First-principles data

At the r2SCAN level, orthorhombic Hf₃NiN (Cmcm) shows a mean atomic volume of 15.5 Å³ per atom.
According to r2SCAN, MgCdMo2N4 (P-3m1) (on the lattice of MgZnMo2N4) has a computed E_gap of 0.52 eV.
According to r2SCAN, tetragonal Ag₂HgSiSe₄ (I4̄2m) (+6.75% shear strain between [110] and [001]) has a mean NN distance of 2.425 Å, a shortest Se–neighbor distance in the first coordination shell of 2.284 Å and a longest Se–X distance (X = first-shell neighbor) of 2.742 Å.
According to r2SCAN, hexagonal Ag₃Si (P6₃/mmc) has a mean atomic volume of 16.7 Å³ per atom.
At the r2SCAN level, Na3MnH6 (R-3) (remark: doubtful) shows a directional harmonic mean hole mass ⟨1/m_h*⟩⁻¹ of 6.907 m0.
According to PET-OMAD-S (machine-learned potential), orthorhombic Cd₂Hg₂SSeTe₂ (Cmm2) has a mean atomic volume of 30.4 Å³ per atom.
According to r2SCAN, trigonal Al₂BAs₃ (P3m1) (+2% biaxial strain in the (0001) plane) has an E(ε) − E(0) of 8.571 meV atom⁻¹ and a half-trace of the in-plane stress tensor (compression negative) of 3.351 GPa.
According to PBEsol, rhombohedral RbGaH (R3̄m) (on the lattice of KGaH) has a computed E_gap of 0.00 eV.
At the RPA@r2SCAN level, Mg2CdZnO4 (Pmmm) (remark: doubtful: it includes the strain energy of another functional's geometry) shows a formation energy per atom of -2.17 eV per atom.
According to LDA, Sr6ZrO8 (Fm-3m) (at 8 GPa) has a computed minimum direct band gap of 3.772 eV.
At the PBEsol level, Na2GeBr4 (Cmmm) shows a G_Hill of 8.66 GPa, an isotropic Young's modulus in the Voigt–Reuss–Hill (VRH) scheme of 21.67 GPa, a ν_H of 0.252, a polycrystalline longitudinal elastic wave velocity v_l of 2.705 km s⁻¹ and a polycrystalline shear wave velocity of 1.558 km s⁻¹.
At the MACE-MPA-0 (machine-learned potential) level, tetragonal FeCo₄Ga₃ (P4/mmm) shows a mean atomic volume of 11.9 Å³ per atom.
According to BEEF-vdW, tetragonal Zr₂SiAsTe₂ (P4̄m2) (+2.25% biaxial strain in the (001) plane) has a DOS within ~0.2 eV of E_F of 0.250 states/eV per atom, an E(ε) − E(0) of 11.57 meV atom⁻¹ and a half-trace of the in-plane stress tensor (compression negative) of 3.367 GPa.
At the HSE06 level, orthorhombic Hf₂V₂C₃N (Pmmm) (on the lattice of Hf2Ta2C3N) shows a DOS within ~0.2 eV of E_F of 0.283 states/eV per atom.
At the r2SCAN+rVV10 level, AlB2-type CrB₂ shows a magnetization M of 0.67 μ_B/atom.
At the HSE06+D3(BJ) level, monoclinic SnGe₅P₆ (Cm) (at 1.5 GPa) shows a DOS within ~0.4 eV of E_F of 0.046 states/eV per atom.
At the AM05 level, cubic SnPtGe (F4̄3m) shows a formation energy per atom of -0.33 eV per atom.
At the PBEsol level, cubic Sc₆Al₂CN (Fm3̄m) (-1.2% uniaxial strain along [111]) shows a mean atomic volume of 17.1 Å³ per atom.
At the Stillinger-Weber (force field) level, monoclinic Cd₄Hg₂Se₂Te₃S (C2) shows a G_Hill of 21.94 GPa, an isotropic Young's modulus in the Voigt–Reuss–Hill (VRH) scheme of 57.19 GPa, a highest Gamma-point phonon wavenumber of the calculated cell of 330.2 cm^-1, an excess enthalpy over a mechanical mixture of Imm2 Cd₂HgSeTe₂ and Imm2 Cd₂HgSeS₂ of 13.46 meV atom⁻¹, a ν_H of 0.304 and a polycrystalline longitudinal elastic wave velocity v_l of 3.458 km s⁻¹.
At the r2SCAN level, monoclinic InAu₂Sb (Pm) (+0.75% uniaxial strain along [010]) shows a DOS within ~0.2 eV of E_F of 0.385 states/eV per atom, an average Fermi velocity of 9.423 10⁵ m/s, an E(ε) − E(0) of 0.224 meV atom⁻¹ and a uniaxial normal stress (compression negative) of 0.305 GPa.
According to PBEsol, trigonal ordered Ga₀.₅Al₀.₅N (P3m1) (-1.2% biaxial strain in the (10-10) plane) has a mean atomic volume of 10.8 Å³ per atom.
According to r2SCAN, orthorhombic Nb₅Cr (Cmmm) (at 15 GPa) (remark: without LO-TO splitting) has an ω_max(Γ) of 271 cm^-1.
According to LDA, rhombohedral CaZnGa₂ (R3̄m) has a DOS within ~0.2 eV of E_F of 0.320 states/eV per atom and an average Fermi velocity of 8.079 10⁵ m/s.
According to r2SCAN+SOC, tetragonal Nb₅Mo₃ (P4/mmm) (at 6 GPa) has a DOS within ~0.2 eV of E_F of 0.712 states/eV per atom.
According to r2SCAN, cubic CaYRh₂ (Fm3̄m) has a computed E_gap of 0.00 eV.
According to HISS, monoclinic Na₂CoSnO₄ (P2/m) has an electron effective mass of 0.37 m0.
At the HSE12s+SOC level, orthorhombic WRu₃O₈ (Immm) (remark: doubtful) shows a computed minimum direct band gap of 0.640 eV.
At the BEEF-vdW level, tetragonal HfZr₃Ta₄N₄ (I4mm) shows a mean atomic volume of 14.6 Å³ per atom.
According to PBEsol, hexagonal Hf₂N₂Se (P6₃/mmc) has an electron effective mass of 0.42 m0.
According to rVV10, monoclinic ordered GeS₁.₅Se₀.₅ (Pm) (-2% biaxial strain in the (100) plane) has a mean atomic volume of 20.8 Å³ per atom.
According to r2SCAN, monoclinic Sr₂ZnO₂Br₂ (C2/m) has a frequency of the lowest Γ-point optical mode (negative values denote imaginary frequencies) of 61.14 cm^-1, a mean high-frequency relative permittivity of 3.500 and a directionally averaged long-wavelength refractive index of 1.871.
At the PET-MAD-S 1.6 (machine-learned potential) level, Y2AlN3 (P-3m1) shows a G_Hill of 86.64 GPa, an isotropic Young's modulus in the Voigt–Reuss–Hill (VRH) scheme of 223.5 GPa, a single-crystal elastic constant C11 of 297.8 GPa, a single-crystal elastic constant C12 of 136.9 GPa, a single-crystal elastic constant C13 of 89.76 GPa and a single-crystal elastic constant C33 of 365.4 GPa.